First-principles data

When ordered NbS0.75Se0.5Te0.75 (space group P3m1) is calculated with HISS, the computed E_g is 0.00 eV. When α-AgAlO2 ((0001) biaxial strain, ε = +1%) is calculated with HSE06, the computed E_g (direct) is 4.214 eV. When rock-salt ZrN (space group Fm-3m) (uniaxial strain ε = -2.4% along [001]) is calculated with r²SCAN, the ρ_calc is 7.361 g/cc, the average distance from each atom to its closest neighbor is 2.238 Å, the shortest bond length from Zr to its first coordination sphere is 2.238 Å, the maximum first-shell Zr–neighbour separation r_max is 2.303 Å and the strain averaged over the two transverse directions is 0.431 %. In experiments on unstrained ZrN (cubic, Fm-3m), the density is 7.09 g/cm³ (298 K). We ran LDA on the potassium niobium oxide KNbO3 (space group P4mm) and found that its computed E_g (direct) is 2.372 eV. When the tin sulfide Sn2S3 (space group C2/m) is calculated with r2SCAN-L, the electronic DOS in a window of about ±0.4 eV centered on the Fermi energy is 0.344 states/eV per atom. We ran PBEsol on GdCuOSe (space group P4/nmm) (uniaxial strain ε = +1.5% along [100]) (remark: without LO-TO splitting) and found that its highest optical phonon frequency at Γ is 491 1/cm. We ran MS1 on the sodium aluminum tin selenide NaAlSnSe4 (space group I-4) and found that its ΔH_f is -0.81 eV per atom. When ordered Cu2Si0.5Ge0.5S3 (space group Cm) (at the lattice parameters of Cu4SiGeSe6) is calculated with HSE06, the computed E_g is 0.29 eV.